DFT results

Nb5Co4Ru2Pt [Imm2]
functional: OFR2
remark: doubtful: it includes the strain energy of another functional's geometry
excess enthalpy over a mechanical mixture of Immm Nb5Ru6Pt and Immm Nb5Co6Pt: -7.776 meV/atom